Computed values

Task: estimate the transition-state theory with Eckart tunneling on CCSD(T)//ωB97X-D3(BJ) result for CuI + SiH₂Cl₂ → Cu(SiHCl₂) + HI (silylation, gas phase) (remark: not checked against measurements; its basis overbinds saddles with such heavy atoms, so the barrier is probably too low).
Answer: log₁₀[k∞(100 °C)/(cm³ molec⁻¹ s⁻¹)] -23.9, log₁₀[k∞(200 °C)/(cm³ molec⁻¹ s⁻¹)] -20.9, log₁₀[k∞(300 °C)/(cm³ molec⁻¹ s⁻¹)] -19.2 and log₁₀[k∞(400 °C)/(cm³ molec⁻¹ s⁻¹)] -18.1